crystal	space group	functional	valence spin splitting [meV]	valence spin splitting coefficient α [eV Å]	conduction spin splitting [meV]	conduction spin splitting coefficient α [eV Å]
Ag3CuO2	R-3m	r²SCAN+SOC	0.00	0.00	0.00	0.00